YTaN$_2$O in Pmc2$_1$ by HSE06 hybrid DFT => mass density 8.045 g cm⁻³, average nearest-neighbour interatomic distance 2.022 Å, unit-cell parameter a 3.656 Å, cell length b 6.135 Å, c-axis lattice parameter 5.777 Å, mean bond length at the Ta site for 5-fold coordination 1.997 Å
Al$_2$AsSb (010) in Pmc2$_1$, film thickness 21.7 Å by r2SCAN meta-GGA => electron affinity (EA) 3.96 eV
15R-SiC, point defect Nb$_{Si}$ (site 2 of 5), site fraction 1/20 by OFR2 (remark: doubtful: it includes the strain energy of another functional's geometry) => substitution energy E$_{sub}$ 3.11 eV
La$_3$Rh$_2$In$_3$ (010) in C2/m, film thickness 7.2 Å by DFT (PBEsol) => DOS within ~0.2 eV of E$_F$ 0.783 states/eV per atom
Cu$_4$Al$_3$ in R3 by EAM (force field) => bulk modulus K 94 GPa
Nb$_6$CuAsP in P$\bar{6}$ by MS-PBEl => DOS within ~0.4 eV of E$_F$ 0.757 states/eV per atom
Sr$_2$FeAuO$_6$ (11$\bar{2}$0) in R$\bar{3}$, film thickness 5.6 Å by HSE06 hybrid DFT (remark: not the ground state) => IP 6.19 eV
MgInSnBi (110) in P4mm, film thickness 7.3 Å by r²SCAN+SOC => E$_{vac}$ − E$_F$ 4.08 eV
Ga$_2$V$_2$O$_7$ (010) in C2/m, film thickness 12.8 Å by DFT-LDA (remark: doubtful: it includes the strain energy of another functional's geometry) => surface energy γ 1.22 J/m^2
Ga$_3$Al$_2$PAs$_4$ (010) in Cm, film thickness 6.0 Å by DFT-LDA => computed E$_g$^dir 0.573 eV
Ca2AuGa in P4/mmm by HSE06 hybrid DFT => DOS within ~0.2 eV of E$_F$ 0.452 states/eV per atom
MnP-type MoAs in Pnma by r2SCAN meta-GGA => unit-cell parameter a 6.039 Å, cell length b 3.380 Å, c-axis lattice parameter 6.373 Å, mass density 8.724 g cm⁻³, average nearest-neighbour interatomic distance 2.538 Å, mean bond length at the As site for 8-fold coordination 2.693 Å
ZrMnRh2 in Fm-3m, neutral Mn-on-Rh antisite, 32-atom cell, from the pure elements by r²SCAN+rVV10 => E$_f$ 1.92 eV
Zn3Al2O6 in R3m, neutral Zn vacancy (site 2 of 3), 44-atom cell, from the pure elements by HSE06 hybrid DFT (remark: doubtful: it includes the strain energy of another functional's geometry) => E$_f$ 6.53 eV
Ba$_2$V$_5$O$_9$ in P4/mmm, point defect Vac$_{Ba}$ (q = 0), 32-atom cell, chemical potentials of the pure elements by vdW-DF2 (remark: doubtful: it includes the strain energy of another functional's geometry) => E$_f$ 5.08 eV
Nb2MnSi2 in P4/mbm by DFT (PBEsol) (remark: not the ground state) => atomic volume 14.4 Å³/atom
Sr$_2$Pd$_3$AlSi$_4$ in P$\bar{4}$m2, point defect Al$_{i}$ (q = 0), simulation box of 30 atoms by HSEsol => DOS within ~0.4 eV of E$_F$ 0.273 states/eV per atom
In3GaAl2As6 in Cm, Pb substituting for In (site 2 of 3), 1 in 9 by AM05 => computed HOMO-LUMO gap 0.000 eV
AgAu$_3$Cu$_2$Sn$_2$ in Pm, point defect V$_{Sn}$ (q = 0) (8-fold site), simulation box of 32 atoms by DFT (PBEsol) => average outward movement of the atoms coordinating the defect site -0.091 Å, displacement d$_{max}$ of the most displaced host atom 0.643 Å
TaNbC$_2$ in P$\bar{1}$ by HSE06 hybrid DFT => DOS within ~0.4 eV of E$_F$ 0.285 states/eV per atom
Ti$_3$CrN$_4$ in R$\bar{3}$m by DFT (PBEsol) => lowest optical-branch frequency at the BZ center (negative for an imaginary mode) 166.9 cm^-1
InAl$_2$As$_3$ (100) in Pmn2$_1$, film thickness 8.2 Å by rev-vdW-DF2 => IP 5.23 eV
Ag$_3$GaAl$_2$ in Pmmn, point defect V$_{Al}$ (q = 0), simulation box of 24 atoms by r2SCAN meta-GGA => average outward movement of the atoms coordinating the defect site -0.029 Å, displacement d$_{max}$ of the most displaced host atom 0.113 Å
Mg$_4$ScZn$_5$ (110) in P4/mmm, film thickness 6.9 Å by r2SCAN meta-GGA => average nearest-neighbour interatomic distance 2.808 Å, smallest interatomic separation 2.779 Å